Calculated properties

- full-Heusler SnPd$_{2}$Sc(110) surface, slab thickness = 9.2 Å: r2SCAN+SOC density of electronic states g(E) within roughly 0.2 eV on either side of the Fermi level 0.611 states/eV per atom